Computed values

| Compound | Symmetry | Theory | Calculated band gap [eV] |
|---|---|---|---|
| orthorhombic PbTiO<sub>3</sub> | Amm2, no. 38 | LDA | 1.78 |